[r2SCAN+U] monoclinic Ba4Ti6Si4O25 in C2/m, #12: bulk elastic modulus = 123 GPa
[DFT (r2SCAN)] monoclinic TlNi3O6 in C2/m, #12: bulk elastic modulus = 117 GPa